Simulation summary

| formula | space group | system | functional | remark | result |
|---|---|---|---|---|---|
| KMnCl₃ | P-1 | - | PBEsol+DMFT | - | maximum PM-phase persistent d-shell moment 4.849 μ_B; largest instantaneous d-electron local moment 4.864 μ_B |
| SrCu₂O₂ | I4₁/amd | Rh-on-Cu substitution, 1 out of 12 | DFT (PBEsol) | doubtful: it relaxed to a cell whose proportions differ from the given one's by over 8% | substitution energy 1.65 eV |
| orthorhombic BiVO₄ | - | (010) face, slab thickness = 11.9 Å | HISS | - | E_vac − E_VBM 8.89 eV |
| Sn4S3Se4Te | R3m | neutral S vacancy, 24-atom cell, from the pure elements | r²SCAN+SOC | doubtful: it includes the strain energy of another functional's geometry | E_form 1.56 eV |
| RhIn₅ | Pmma | neutral N in an interstitial position, 24-atom supercell, Rh-rich conditions | r²SCAN+SOC | doubtful: it includes the strain energy of another functional's geometry | E_form 1.10 eV |
| Zr₂Ru₃PdSi₃ | Amm2 | neutral Si vacancy (next to 1 Pd, 6 Ru and 2 Zr), relative to the pure elements, supercell of 36 atoms | r²SCAN+SOC | doubtful: it includes the strain energy of another functional's geometry | E_form 2.35 eV |
| Sn2SSe3 | Cm | sheet, 1 layer | DFT-LDA | doubtful: it includes the strain energy of another functional's geometry | ΔEf -0.33 eV/atom |
| Mg₇YZn₅ | C2 | - | HSE06 hybrid DFT | - | mean density of states in a window of roughly ±0.4 eV centred on EF 0.270 states/eV per atom |
| PdNi | - | thin film exposing the (11-20) face, thickness of about 8 Å, with substitution of the outermost Pd by Fe | HSE03 | - | mean density of states in a window of roughly ±0.2 eV centred on EF 0.356 states/eV per atom; spin polarisation near the Fermi level -17.61 %; largest local magnetic moment (spin contribution) 3.554 μ_B |
| Sn₂Pt₂S₅Se₃ | P3m1 | Al-on-Pt substitution (next to 6 S), 1 out of 6 | r²SCAN+D3(BJ) | - | substitution energy -1.43 eV |
| HfW₂TiO₈ | Imm2 | (100) face, slab thickness = 10.1 Å | HSE06 hybrid DFT | - | E_vac − EF 4.14 eV |
| ZrIrSb | P-42m | - | r2SCAN meta-GGA | - | compression modulus 149 GPa |
| Rb2TiBrCl5 | I4mm | - | PET-OMat-S+D3(BJ) (machine-learned potential) | - | volume 28.2 A^3/atom |
| BaSrPdAg₃Ga₄ | I2₁2₁2₁ | - | HSE06 hybrid DFT | doubtful: the cells may differ in a second way, such as a distortion that only some of them made, so their differences needn't come from the stated change | ΔH_mix relative to Ba₂PdAg₃Ga₄ (P-4m2) and Sr₂PdAg₃Ga₄ (P-4m2) -3.882 meV per atom |
| CuInSi₂O₆ | R3 | Cd-on-Cu substitution, 1 out of 4 | DFT (PBEsol) | - | theoretical maximum gap around the Fermi energy 0.583 eV; theoretical HOMO-LUMO gap 0.000 eV |
| CoPd₂Ni₉ | P4/mmm | neutral Ni vacancy (site 2 of 4), simulation box of 48 atoms | BEEF-vdW | - | mean density of states in a window of roughly ±0.4 eV centred on EF 1.389 states/eV per atom; spin polarisation near the Fermi level -68.68 %; largest local magnetic moment (spin contribution) 1.823 μ_B |
| RuN2 | Pnnm | (001) surface, 5.3 Å film | optPBE-vdW | - | E_vac − EF 4.12 eV |
| ScSe2 | - | Zr substituting for Sc in a sheet, 1 in 12 | DFT (PBEsol) | - | substitution energy 0.75 eV |
| Ir7Rh2 | P-31m | (10-10) surface, 8.1 Å film | HSE06 hybrid DFT | doubtful | mean density of states in a window of roughly ±0.2 eV centred on EF 0.826 states/eV per atom |
| In₇AlP₄As₄ | Cm | Sb-on-P substitution (site 2 of 4), 1 out of 12 | r2SCAN meta-GGA | - | substitution energy 0.54 eV |
| TiWMoAl | F-43m | neutral W vacancy, simulation box of 32 atoms | MVS | - | mean density of states in a window of roughly ±0.4 eV centred on EF 0.710 states/eV per atom |
| Zn4Ga5Al2 | C2/m | (001) surface, 12.1 Å film | r2SCAN meta-GGA | - | E_vac − EF 4.42 eV |
| L12-ordered CrPt₃ | - | Li-on-Cr substitution, 1 out of 8 | PET-OMat-S (machine-learned potential) | - | substitution energy -0.70 eV |
| Al₄PAsSb₂ | I-4 | - | DFT-LDA | - | theoretical maximum gap around the Fermi energy 1.174 eV; theoretical HOMO-LUMO gap 1.174 eV |